Calculated properties

Crystal & Space group & System & Functional & Density of states within about 0.2 eV of the Fermi level [states/eV per atom] \\
\hline
TaNb2C3 & Immm & (001) surface, 19.0 Å film & vdW-DF-cx & 0.420 \\